hybrid DFT (HSE06) gives Sc₂Se (space group P6₃/mmc, No. 194) a density of states within about 0.4 eV of the Fermi level of 1.058 states/eV per atom.
r2SCAN+SOC predicts that Ca₃Sn (101̄1) (space group P6₃/mmc, No. 194) (8.2 Å film) has a work function of 3.09 eV.